We ran PBEsol on an orthorhombic ZrNiSi(100) slab (space group Imm2, #44) (7.8 Å thin film) and found that its density of states within about 0.2 eV of the Fermi level is 0.777 states/eV per atom.
When a monoclinic Ag2Zn8Ga(001) slab (space group C2/m, #12) (19.0 Å thin film) is calculated with r2SCAN+rVV10, the density of states within about 0.2 eV of the Fermi level is 0.252 states/eV per atom.
We ran r2SCAN on the (100) surface of Ti2Ni2CuAl5 (space group P4/mbm) (17.4 Å film) and found that its density of states within about 0.2 eV of the Fermi level is 0.458 states/eV per atom.
When tetragonal Cd4HgO5 (space group I4/m, #87) is calculated with N12, the density of states within about 0.2 eV of the Fermi level is 0.170 states/eV per atom.
We ran PBEsol on a tetragonal MgNiP(100) slab (space group P4/nmm, #129) (7.5 Å thin film) and found that its density of states within about 0.2 eV of the Fermi level is 0.580 states/eV per atom.
When a tetragonal Sn4PSe3(100) slab (space group I4/mmm, #139) (14.5 Å thin film) is calculated with HSE06, the density of states within about 0.2 eV of the Fermi level is 0.261 states/eV per atom.
When a (001) film of ZrTaSi (roughly 7 angstroms thick, using the ordered phase's crystallographic axes, outermost zirconium atoms replaced by niobium) is calculated with mBEEF, the density of states within about 0.2 eV of the Fermi level is 0.441 states/eV per atom.
When a (100) film of Ta4W (parent-cubic {210} orientation, thickness of about 7 Å, with replacement of the outermost tantalum by vanadium) is calculated with HISS, the density of states within about 0.2 eV of the Fermi level is 0.764 states/eV per atom.
We ran HSE06 on a monoclinic V8Mo3(100) slab (space group C2/m, #12) (10.7 Å thin film) and found that its density of states within about 0.2 eV of the Fermi level is 0.779 states/eV per atom.
We ran LDA on the (11-20) surface of PdAuSnSb (space group P3m1) (8.4 Å film) and found that its density of states within about 0.2 eV of the Fermi level is 0.443 states/eV per atom.
When Ta8Ru (space group I4/mmm) is calculated with rev-vdW-DF2, the density of states within about 0.2 eV of the Fermi level is 1.011 states/eV per atom.
When Mg2Au3Bi (space group P4/mmm) is calculated with OFR2, the density of states within about 0.2 eV of the Fermi level is 0.362 states/eV per atom.
When an orthorhombic La2NiSn4(110) slab (space group Amm2, #38) (6.4 Å thin film) is calculated with HSE12s, the density of states within about 0.2 eV of the Fermi level is 0.258 states/eV per atom.
We ran r2SCAN+SOC on a tetragonal SrRuSi3(100) slab (space group I4mm, #107) (6.3 Å thin film) and found that its density of states within about 0.2 eV of the Fermi level is 0.477 states/eV per atom.
When a (10-10) film of YAgSn (~8 Å thick) is calculated with SOGGA, the density of states within about 0.2 eV of the Fermi level is 0.631 states/eV per atom.
When a tetragonal CoPtCu2(110) slab (space group P4mm, #99) (7.5 Å thin film) is calculated with HSE06, the density of states within about 0.2 eV of the Fermi level is 0.356 states/eV per atom, the spin polarisation near the Fermi level is -35.18 % and the largest spin moment on one atom is 2.338 μB.